DFT results

According to ωB97M-V/SMD//B3LYP-D4, the aqueous Si(OH)₃-OSi(OH)₃ + HF reaction (Si–O cleavage, SiO₂ cluster model) (1 additional explicit water molecule(s), etchant 1 mol/L, associative pathway) (remark: this method missed its lab check) has a ΔG‡ at 25 °C (maximum rise in G from the reactants or any prior minimum) of 65.9 kJ mol⁻¹, a base-10 logarithm of the per-bond Eyring rate in s⁻¹ at 25 °C and an etchant concentration of 1 mol L⁻¹ of 1.2 and a log_10 of the per-bond second-order Eyring rate constant (M⁻¹ s⁻¹) at 25 °C in the dilute limit of 1.2.

According to ωB97M-V/SMD//B3LYP-D4, the aqueous cleavage of the Ge-O bond of Ge(OH)3-OSiH3 (a cluster model of SiGe's oxide) by H3PO4 (1 further explicit water, etchant at 1 mol/L, an alternative to the lowest path found, associative path) (remark: this method missed its lab check) has a ΔG‡ at 25 °C (maximum rise in G from the reactants or any prior minimum) of 48.3 kJ mol⁻¹.

According to ωB97M-V/SMD//B3LYP-D4, the aqueous InCl₂(H₂O)-OIn(OH)₂(H₂O) + H₃PO₄ reaction (In–O cleavage, In₂O₃ cluster model) (extra explicit waters: 3, etchant: 1 M, path: new group binds to the metal first) (remark: this method missed its lab check; the metal has fewer neighbors than in many solids, so may react far more easily than its film; the metal may hold too few waters; ωB97M-V's barriers on metals are below measured ones; forms with a further bridge, which can be much lower, were left out) has a ΔG‡ at 25 °C (maximum rise in G from the reactants or any prior minimum) of 36.1 kJ mol⁻¹ and a base-10 logarithm of the per-bond Eyring rate in s⁻¹ at 25 °C and an etchant concentration of 1 mol L⁻¹ of 6.5.

At the PBE0-D3(BJ)/SMD//B3LYP-D4 level, H₃PO₄-mediated Ge–Si bond hydrolysis in GeH(SiH₃)(OH)–SiH₃ (SiGe cluster model) in water (3 additional explicit water molecules, 1 M etchant, direct pathway without adduct formation) (remark: this method missed its lab check; ωB97M-V's barriers for Ge and SiGe are far above those from measured etch rates) shows a ΔG‡ at 25 °C (maximum rise in G from the reactants or any prior minimum) of 161.7 kJ mol⁻¹ and a base-10 logarithm of the per-bond Eyring rate in s⁻¹ at 25 °C and an etchant concentration of 1 mol L⁻¹ of -15.5.

At the ωB97M-V/C-PCM//B3LYP-D4 level, HF₂⁻(aq) with NH₄⁺(aq) cleaving the Si-Si bond of SiHF-Si on an edge of a ten-atom silicon cluster capped with H modelling a (100) surface (3 more waters included explicitly, 1 mol dm⁻³ etchant with its components already associated, proceeds associatively) (remark: this method missed its lab check) shows a ΔG‡ at 25 °C (maximum rise in G from the reactants or any prior minimum) of 65.8 kJ mol⁻¹ and a log10 of the Eyring rate constant per bond (s⁻¹) at 25 °C and 1 M preassociated etchant of 1.3.

At the ωB97M-V/C-PCM//B3LYP-D4 level, the cleavage of the Hf–O bond by H₂O₂ (O–O bond retained) in water for the Hf(OH)F₂-OHf(OH)₃ cluster model of HfO₂ (3 additional explicit waters, etchant concentration 1 mol L⁻¹, via initial coordination of the entering ligand to the metal, not the lowest route located) (remark: this method missed its lab check; the metal has fewer neighbors than in many solids, so may react far more easily than its film; the metal may hold too few waters; ωB97M-V's barriers on metals are below measured ones; forms with a further bridge, which can be much lower, were left out) shows a ΔG‡ at 25 °C (maximum rise in G from the reactants or any prior minimum) of 91.3 kJ mol⁻¹.

According to r2SCAN-D4/SMD//B3LYP-D4, the aqueous reaction Si(NHSiH₃)(OH)₂-NHSiH₃ + F⁻ + NH₄⁺ (Si–N cleavage, silicon nitride cluster model) (3 more waters included explicitly, 1 mol dm⁻³ etchant with its components already associated, proceeds associatively) (remark: this method missed its lab check; ωB97M-V's Si-N barriers are far below those from measured etch rates) has a ΔG‡ at 25 °C (maximum rise in G from the reactants or any prior minimum) of 40.4 kJ mol⁻¹ and a log10 of the Eyring rate constant per bond (s⁻¹) at 25 °C and 1 M preassociated etchant of 5.7.

According to ωB97M-V/C-PCM//B3LYP-D4, the aqueous cleavage of the Ge-O bond of GeH2(GeH3)-OH (a cluster model of germanium) by acid hydrolysis with H3O⁺ (associative attack at 1 molar etchant, with 3 more water molecules included explicitly) (remark: this method missed its lab check; rough, as its top isn't a saddle) has a ΔG‡ at 25 °C (maximum rise in G from the reactants or any prior minimum) of 42.5 kJ mol⁻¹ and a base-10 logarithm of the per-bond Eyring rate in s⁻¹ at 25 °C and an etchant concentration of 1 mol L⁻¹ of 5.3.

At the LC-ωPBE-D3(BJ)/SMD//B3LYP-D4 level, Si–N bond cleavage by aqueous H₂F₃⁻ in the silicon nitride cluster model Si(OH)₂F-NHSiH₃ (associative attack at 1 molar etchant, with 3 more water molecules included explicitly) (remark: this method missed its lab check; ωB97M-V's Si-N barriers are far below those from measured etch rates) shows a ΔG‡ at 25 °C (maximum rise in G from the reactants or any prior minimum) of 51.7 kJ mol⁻¹ and a base-10 logarithm of the per-bond Eyring rate in s⁻¹ at 25 °C and an etchant concentration of 1 mol L⁻¹ of 3.7.

According to ωB97M-V/C-PCM//B3LYP-D4, the aqueous cleavage of the Si-Si bond of SiH(OSiH3)2-SiH3 (a cluster model of silicon's native oxide) by water (helped by NH3) (3 further explicit waters, etchant at 1 mol/L, an alternative to the lowest path found, associative path) (remark: this method missed its lab check) has a ΔG‡ at 25 °C (maximum rise in G from the reactants or any prior minimum) of 56.6 kJ mol⁻¹.

According to LC-ωPBE-D3(BJ)/SMD//B3LYP-D4, the aqueous cleavage of the Si-O bond of Si(CH3)3-OH (a cluster model of a low-k organosilicate) by acid hydrolysis with H3O⁺ (3 further explicit waters, etchant at 1 mol/L, direct path with no adduct) (remark: this method missed its lab check; a lower path may exist; probably too high, as the hydronium must stay beside the bond) has a ΔG‡ at 25 °C (maximum rise in G from the reactants or any prior minimum) of 70.8 kJ mol⁻¹ and a base-10 logarithm of the per-bond Eyring rate in s⁻¹ at 25 °C and an etchant concentration of 1 mol L⁻¹ of 0.4.

According to ωB97M-V/C-PCM//B3LYP-D4, In-O bond cleavage of the In(OH)₂(H₂O)-OGa(OH)₂(H₂O) cluster for an oxide of In, Ga, Zn or Sn such as IGZO or ITO, by H₃PO₄ in aqueous solution (3 additional explicit waters, etchant concentration 1 mol L⁻¹, via initial coordination of the entering ligand to the metal, not the lowest route located) (remark: this method missed its lab check; the metal has fewer neighbors than in many solids, so may react far more easily than its film; the metal may hold too few waters; ωB97M-V's barriers on metals are below measured ones; forms with a further bridge, which can be much lower, were left out) has a ΔG‡ at 25 °C (maximum rise in G from the reactants or any prior minimum) of 46.3 kJ mol⁻¹.

According to ωB97M-V/C-PCM//B3LYP-D4, cleavage of Si(SiH₃)₂(OH)-H at the Si-H bond by HF in the presence of H₃O⁺ in aqueous solution, as a model of silicon (3 more waters included explicitly, 1 mol dm⁻³ etchant with its components already associated, proceeds associatively) (remark: this method missed its lab check) has a ΔG‡ at 25 °C (maximum rise in G from the reactants or any prior minimum) of 70.2 kJ mol⁻¹ and a log10 of the Eyring rate constant per bond (s⁻¹) at 25 °C and 1 M preassociated etchant of 0.5.

At the ωB97M-V/C-PCM//B3LYP-D4 level, the rupture of the Zr–O linkage of ZrF₃–OSi(OH)₃ (a molecular model of zirconium silicate) on reaction with HCl in water (pathway via initial coordination of the entering group to the metal, an alternative to the lowest one located, 3 additional explicit waters, preassembled etchant at 1 mol/L) (remark: this method missed its lab check; the metal has fewer neighbors than in many solids, so may react far more easily than its film; the metal may hold too few waters; ωB97M-V's barriers on metals are below measured ones; forms with a further bridge, which can be much lower, were left out) shows a ΔG‡ at 25 °C (maximum rise in G from the reactants or any prior minimum) of 53.7 kJ mol⁻¹.

At the PBE0-D3(BJ)/SMD//B3LYP-D4 level, F⁻-induced cleavage of the Si-C bond of SiF₃-CH₂F in water (cluster model of an as-deposited or plasma-treated low-k film) (3 additional explicit waters, etchant concentration 1 mol/L, associative mechanism, alternative to the lowest-energy path located) (remark: this method missed its lab check; rough, as a constrained structure stands in for a saddle) shows a ΔG‡ at 25 °C (maximum rise in G from the reactants or any prior minimum) of 122.3 kJ mol⁻¹.

At the ωB97M-V/SMD//B3LYP-D4 level, Ge–Ge oxidation in GeH₂(GeH₃)–GeH₃ (Ge cluster model) by HO₂⁻(aq) (one-step oxidation, [etchant] = 1 M, 6 extra explicit H2O) (remark: this method missed its lab check; probably too high, as this functional overestimates saddles with a long O-O bond; ωB97M-V's barriers for Ge and SiGe are far above those from measured etch rates) shows a ΔG‡ at 25 °C (maximum rise in G from the reactants or any prior minimum) of 123.7 kJ mol⁻¹, a base-10 logarithm of the per-bond Eyring rate in s⁻¹ at 25 °C and an etchant concentration of 1 mol L⁻¹ of -8.9 and a log_10 of the per-bond second-order Eyring rate constant (M⁻¹ s⁻¹) at 25 °C in the dilute limit of -8.9.